DFT results

| Formula | Symmetry | System | Method | Remark | Result |
|---|---|---|---|---|---|
| aqueous H2O2 oxidation, with HF participating, of the Ge–Si bond in a cluster mimicking SiGe (GeH(SiH3)(OH)-SiH3) | - | stepwise oxidation mechanism, with 3 additional explicit waters, etchant as a preformed complex at 1 M | ωB97M-V/C-PCM//B3LYP-D4 | this method missed its lab check; the change with temperature is unreliable; ωB97M-V's barriers for Ge and SiGe are far above those from measured etch rates | log10 of the Eyring rate per bond in s⁻¹ (80 °C, 1 mol/L of preassociated etchant) 1.1 |
| a free-standing (-111) film of 6 cation layers cut from monoclinic (P21/c) ZrO2 | - | bare, doped with 2 Dy for Zr and 1 O vacancy per 44 Å² cell, dopants in the middle layers | r2SCAN+rVV10 | not checked against measurements | mean change on doping in the bond vectors of cation layer 1 (counted from the surface, mean of both faces) 0.10 Å; mean change on doping in the bond vectors of cation layer 2 (counted from the surface, mean of both faces) 0.14 Å; mean change on doping in the bond vectors of cation layer 3 (counted from the surface, mean of both faces) 0.27 Å |
| GaMe3 adsorbed on hydroxylated monoclinic ZrO2(001), with 7.5 bridging OH per nm² | - | molecular adsorption, coverage 0.93 nm⁻² | r2SCAN+rVV10 | - | deformation energy of the surface 0.24 eV; deformation energy of the adsorbate 0.36 eV; interaction energy of the deformed adsorbate and surface -1.74 eV; nonlocal dispersion term of the adsorption energy -0.42 eV |
| nitrogen on the oxygen site near the interface of a-HfO2 on a-SiO2 | - | 1.3 Å from interface 1 in a-HfO2, coordinated by 3 Hf | HSE06 | one site in one model; a metastable level; a nearby site is lower; a lower state of another sort isn't counted; includes a wider rearrangement of the stack; not converged with the cell's size; an unsure charge correction; this method missed its lab check; includes rebonding | vertical level above valence band of amorphous HfO2 (charge +4 to +3) 4.03 eV; relaxation energy after the vertical transition (charge +4 to +3) 2.32 eV; mass-weighted displacement ΔQ between the charge states (+4/+3) 30.7 amu^½ Å |
| reaction Ru(CH2CHCHCH2)(PhEt)* + O* → Ru(PhEt)* + CH2CHCHCH2O* on Ru(10-15) | - | PhEt: ethylbenzene | harmonic transition-state theory on rev-vdW-DF2 | this method missed its lab check on barriers; an adsorbate's ring lies on the surface, and has nearly left its metal; only an estimate, as no saddle converged | log10 of the backward rate constant in s⁻¹ (300 °C, per site at unit coverages) -1.5 |
| F-43m InSb host with germanium incorporated at 1.56% of the indium lattice positions (2.3×10²⁰ cm⁻³) | - | ordered doping with neutral centers, lattice parameters constrained to undoped r2SCAN+rVV10 values, excluding spin-orbit coupling | TASK on r2SCAN geometries | not checked against measurements; its carriers are neither clearly free nor bound | band velocity relative to the undoped band's (corrected for the array's band folding, conduction band, at the level that one electron per dopant would reach) 1.01; spectral weight kept by the unfolded band (conduction band, at the level that one electron per dopant would reach) 97 %; share of the band on Ge (conduction band, at the level that one electron per dopant would reach) 2.3 %; share of the band on the replaced atom before doping (conduction band, at the level that one electron per dopant would reach) 0.8 % |
| F/NH-terminated β-Si3N4(0001) (6.0 F/nm², 6.0 NH/nm²) | - | etch step (*N)2SiF2 + HF(g) + HF(g) → (*N)SiF3 + *NH + HF(g) (HF breaking the Si-N back bond, with a second HF as the proton's relay; once the site has reacted with 1 HF; the site also has a dative bond to *NH2), computational cell spanning 1.50 nm² in the surface plane | r2SCAN+rVV10 | - | zero-point correction to the activation barrier (from the adsorbed state) -0.04 eV; zero-point correction to the transition-state energy (relative to the separated reactants) 0.11 eV; zero-point correction to the co-adsorption energy of both molecules before reaction 0.15 eV |
| interstitial O near the interface of amorphous SiO2 on amorphous InGaZnO4 | - | 3.7 Å into the amorphous InGaZnO4 from interface 1, bonded to 1 O at charge +2, bonded to 2 Ga + 1 In at charge -2 | HSE06 | one site in one model; shallow levels aren't counted; includes a wider rearrangement of the stack; the defect moves or rebonds away from this site; its depth differs with its charge | stable charge with the Fermi level at the VBM of amorphous InGaZnO4 2 e; stable charge with the Fermi level at the CBM of amorphous InGaZnO4 -2 e |
| IrSi | Pnma, No. 62 | freestanding (101) thin film (t = 0.83 nm), slab of 12 atomic layers cleaved to leave Ir 0.21 Å above the underlying Si plane on each face | r2SCAN | magnetic here, unlike the bulk, perhaps spuriously | relaxed interlayer spacing (layers 1 and 2 from the top) 0.032 Å; relaxed interlayer spacing (layers 2 and 3 from the top) 0.487 Å; relaxed interlayer spacing (layers 3 and 4 from the top) 1.054 Å |
| zinc-blende CdTe | - | Ru at the Cd position, net magnetization 1 μB (q = +1), 2 μB (q = 0), metastable geometry for q = 0 | DD-r2SCAN + one-dimensional multiphonon theory with HSE06 coupling | a lower electronic state was found; from an extrapolated curve; such values missed their lab check badly, and real capture can be far faster | direct multiphonon capture cross-section at 300 K (hole capture at charge 0) 7.3e-17 cm² |
| Ir(acac)3* → Ir(acac)2* + acac* on Zn-precovered Ir(111) (15.5 Zn/nm²) | - | 1.61 nm² cell, acac: acetylacetonate | harmonic transition-state theory on optB88-vdW//rev-vdW-DF2 | the same calculation in rev-vdW-DF2 missed its lab check on clean surfaces' barriers; may be too fast, as any rise to the separated fragments isn't counted | log10 of the forward rate constant in s⁻¹ (200 °C) -7.7; log10 of the forward rate constant in s⁻¹ (300 °C) -4.3; log10 of the forward rate constant in s⁻¹ (400 °C) -1.9; log10 of the reaction probability per collision from the gas (300 °C) -16.9 |
| HCl* → Cl* + H* elementary step on the (110) facet of Al3Ta (Al termination, 9.3 C/nm² precoverage) | - | 1.4 nm² of surface per periodic cell | optB88-vdW//rev-vdW-DF2 | the same calculation in rev-vdW-DF2 missed its lab check on clean surfaces' barriers; the layer has a lower arrangement that the search missed; the barrier may be far too high, as the path may not begin at the reactant's lowest pose; the surface itself rearranges; the layer rearranges into a higher form than its reference, and a lower one may exist; the search may have missed a lower arrangement of the layer; may include a further rebuilding of the surface; any barrier to entering the layer is left out | energy of the transition state relative to the gas-phase reactant 0.06 eV |